Simulation summary

| formula | space group | system | method | remark | result |
|---|---|---|---|---|---|
| gas-phase dissociation BCl2(NMe2) → BCl(NMe2) + Cl | - | - | CCSD(T)//ωB97X-D3(BJ) | not checked against measurements | dissociation energy at 0 K 5.12 eV |
| gaseous Ta(iPr)Cl4⁺ | - | doublet, cation of: tetrachloro(isopropyl)tantalum | ωB97X-D3(BJ) | - | vibrational zero-point energy 2.657 eV |
| In-Ga-Zn oxide (amorphous, 1:4:1 metal atomic ratio) | - | Zn atom (neighbours O at 1.90, 1.96, 1.98, 2.11 and 2.30 Å; nearest metal Ga at 2.70 Å; 5.19 Å from the defect) at an O vacancy (charge +1; the missing O was bonded to 1 In, 1 Ga and 1 Zn; nearest metals Ga at 1.7 Å, In at 2.0 Å, Zn at 2.5 Å, Ga at 3.2 Å and Ga at 3.5 Å) | DFT-r2SCAN | a learned potential made the glass; this form is never the stable one in HSE06 | l = 0 component of the spin population in the atom's PAW augmentation sphere 0.002 electrons; p component of the local spin magnetization in the PAW sphere 0.002 electrons; local d spin magnetization in the PAW sphere 0.003 electrons |
| CH2CH on Ni-terminated δ-Ni2Si(100), axes b < a < c | - | - | RPBE//rev-vdW-DF2 | the same calculation in rev-vdW-DF2 missed its lab check | E_f (vs. CH4(g), H2(g)) 2.46 eV |
| quartz (SiO2) | P3221 | vacancy–Sn defect pair (VO–SnSi), total spin moment of 0 μB in the +2 charge state and 1 μB in the +1 charge state | DFT-HSE06 | it has rearranged away from the named sites; one charge is never the lowest (negative U); an unsure charge correction; one vibration describes it poorly; such values missed their lab check | S_HR in charge state +2, from the geometry of charge state +1 84; energy of the effective phonon mode at charge +2, 1D configuration coordinate for the +2/+1 transition 20 meV; S_HR in charge state +1, from the geometry of charge state +2 120; energy of the effective phonon mode at charge +1, 1D configuration coordinate for the +2/+1 transition 22 meV |
| Al–O bond cleavage in Al(OH)2(H2O)-OAl(OH)2(H2O) (Al2O3 cluster model) by acetic acid in aqueous solution | - | 3 additional explicit H₂O, etchant at 1 mol L⁻¹, path starting with binding of the new group at the metal center | ωB97M-V/SMD//B3LYP-D4 | this method missed its lab check; the change with temperature is unreliable; the metal has fewer neighbors than in many solids, so may react far more easily than its film; the metal may hold too few waters; ωB97M-V's barriers on metals are below measured ones; forms with a further bridge, which can be much lower, were left out | Gibbs free energy barrier at 80 °C (largest rise from the reactants or any preceding minimum) 55.1 kJ/mol; decadic logarithm of the Eyring–Polanyi rate per bond in s⁻¹ at 80 °C with etchant at 1 mol dm⁻³ 4.7 |
| In-Ga-Zn oxide (amorphous, 3:1:1 metal atomic ratio) | - | O atom (bonded to 2 In, 1 Ga and 1 Zn; 3.24 Å from the defect) at an O vacancy holding two H (charge +2; as one H on metal and a hydroxyl; the missing O was bonded to 3 In; nearest metals In at 1.8 Å, In at 2.5 Å, In at 2.7 Å, Zn at 3.3 Å and In at 3.5 Å) | HSE06 on r²SCAN geometries | such values missed their lab check; a learned potential made the glass; the sign means little, as η is near 1 | C_Q(¹⁷O) 2.62 MHz |
| NiAs-type RhBi | P63/mmc | relaxed using the r2SCAN functional | DFT-PBEsol | the lattice has imaginary phonons at 295 K in one or more functionals | resistivity–mean free path product for transport along a, constant-λ approximation 8.41 ×10⁻¹⁶ Ω m²; resistivity–mean free path product for transport along c, constant-λ approximation 11.1 ×10⁻¹⁶ Ω m²; ratio λ/⟨σ⟩ of mean free path to direction-averaged conductivity (constant λ) 9.14 ×10⁻¹⁶ Ω m² |
| tetragonal Zr2Zn | I4/mmm | relaxed using the r2SCAN functional | LAK | the lattice has imaginary phonons at 295 K in one or more functionals | ballistic conductance per unit area across the (001) plane 0.427 ×10¹⁵ S/m²; ballistic conductance per unit area across the (100) plane 0.636 ×10¹⁵ S/m²; ballistic conductance per unit area across the (110) plane 0.603 ×10¹⁵ S/m²; ballistic conductance per unit area across the (101) plane 0.626 ×10¹⁵ S/m²; ballistic conductance per unit area across the (111) plane 0.599 ×10¹⁵ S/m² |
| a single Ir adatom on Cu(111) under 1.5% of biaxial compression | - | - | r²SCAN+rVV10 | not checked against measurements | lowest hopping diffusion barrier 0.065 eV |
| gas-phase dissociative electron attachment e⁻ + Mo(NtBu)H2 → MoH2⁻ + NtBu | - | - | ωB97M-V//ωB97X-D3(BJ) | not checked against measurements | reaction threshold energy from thermochemistry at 0 K 3.37 eV |
| gaseous Os(OH)4 | - | name: tetrahydroxoosmium | ωB97M-V//ωB97X-D3(BJ) | not checked against measurements | VDE (anion) 2.90 eV |
| antiparallel bilayer van der Waals heterostructure of SnSe2 on HfSe2 switching from the AbC AcB to the AbC BaC state by sliding | - | stacking written from the bottom layer up, anion sites capitalized, lattice mismatch fully accommodated by strain | DFT (LDA) | not checked against measurements | a 3.721 Å; change in the electrostatic potential jump, upper minus lower vacuum -143.0 mV; 2D ferroelectric polarization (half the magnitude of the out-of-plane dipole change per area on switching) 0.633 pC/m; sliding barrier (out of AbC AcB stacking) 23.99 meV per unit cell; sliding barrier per area (out of AbC AcB stacking) 2.000 meV/Å²; sliding barrier (out of AbC BaC stacking) 6.56 meV per unit cell |
| GaN(0001), with OH on three in four of the top Ga atoms and H2O on the rest, after replacing 8.6 OH per nm² by Cl | - | reaction OH(surface) + HCl(g) → Cl(surface) + H2O(g), 1.05 nm² cell | RPBE//r²SCAN+rVV10 | not checked against measurements; a rebuilt layer, which a real surface needn't reach; the polar slab has an unscreened field; the starting surface has a lower form | mean ΔE_rxn from zero up to this coverage -0.19 eV; mean energy of reaction for raising the coverage from 5.7 per nm² to this value 0.23 eV |
| initially bare MgO(100) surface at HCl coverage of 2.8 nm⁻² | - | removal of one surface atom as MgCl2(g), surface unit cell of 1.41 nm² | HSE06//r²SCAN+rVV10 | not checked against measurements; a rebuilt layer, which a real surface needn't reach; an upper bound | energy required for removal at the least strongly held site found, any ligands being taken from the surface 2.18 eV |
| step in which adsorbed CHCCHCHCCH and adsorbed O react to give adsorbed CHCCHCHCC and adsorbed OH on Mo(111) | - | - | harmonic transition-state theory on r²SCAN+rVV10//rev-vdW-DF2 | the same calculation in rev-vdW-DF2 missed its lab check on barriers | log10(k_f/s⁻¹) at 200 °C, per site at unit coverages 0.2; log10(k_f/s⁻¹) at 300 °C, per site at unit coverages 2.4; log10(k_f/s⁻¹) at 400 °C, per site at unit coverages 4.0; log10 of the reverse rate constant in s⁻¹ at 300 °C, per site at unit coverages 5.0 |